When a neutral Ge vacancy in Nb2Ge (I4/mcm) (24-atom cell, Nb-rich) is calculated with PET-OMat-S (machine-learned potential), the E_f is 1.37 eV.